DFT results

Task: estimate the rigid-ion Morse (force field) result for Si2GeO6 (No. 21) (remark: doubtful: the cell and its end members may not have kept one structure).
Answer: ΔH_mix relative to SiO2 (P6422) and GeO2 (P6422) 7.223 meV per atom